When the (0 1 0) surface plane of CaYNi [Cmcm] is calculated with RPBE, the hydrogen adsorption energy calculated with the RPBE functional is -0.46 eV, the DFT-RPBE CH₃ adsorption energy is 0.49 eV and the E_ads(H) − E_ads(CH₃) (RPBE) is -0.95 eV.